DFT results

compound  functional  remark  adsorption energy referenced to the isolated gas-phase atom (negative if bound) [eV]
single Ru adatom on Cu(100) with Ge in a quarter of its top layer  DFT-PBEsol  the same calculation in r2SCAN+rVV10 missed its lab check on metal adatoms; the adatom is metastable, as it's lower once it enters or rearranges the surface; functionals disagree on its spin; the added element's arrangement is assumed  -4.693